DFT results

B2 AgSc (space group Pm-3m), (110) surface, 7.2 Å film by WC -> DOS within ~0.2 eV of E_F 1.123 states/eV per atom
IrCu2Al3 (space group Cmmm), (010) surface, 12.5 Å film by optB88-vdW -> DOS within ~0.2 eV of E_F 0.299 states/eV per atom
tetragonal Ba₂FeNbO₆ (space group P4/mmm), La substituting for Ba (La_{Ba}), La doping level: 25% by DFT-PBEsol (remark: not the ground state) -> unit-cell edge length a 3.991 Å, lattice parameter c 8.202 Å, average nearest-neighbor distance at the 12-coordinate dopant site 2.828 Å, change in cell volume per atom -0.799 %
TaW3C4 (space group Pmm2) by r²SCAN+rVV10 -> DOS within ~0.4 eV of E_F 0.321 states/eV per atom